DFT results

| Crystal | System | Method | Remark | Change in zero-point energy from the isolated gas molecule and empty glass to the transition state [eV] |
|---|---|---|---|---|
| amorphous SiO2 structure of typical density obtained via bond-switching moves | reaction Si-O + NH3 → Si-NH2 + H-O of one molecule with one Si-O bond, attack at the Si of one SiO4 unit, 1.61 Å bond taken as typical, leaving O shared by 2 Si with a bridging angle of 146° | r²SCAN+rVV10 | the glass is a bond-switching model | 0.01 |
| silicon-rich amorphous SiN:H containing 13 at.% hydrogen (modeled as Si52N56H16) | reaction Si-N + HF → Si-F + H-N of one molecule with one Si-N bond, one representative bond, d(Si–N) = 1.75 Å, forming ∠Si–N–Si = 118° and 127°, attacked Si bound to 4 N, leaving N to 3 Si | r²SCAN+rVV10 | the glass is a bond-switching model; the attacked bond doesn't fully break; a higher saddle may lie on the way | 0.06 |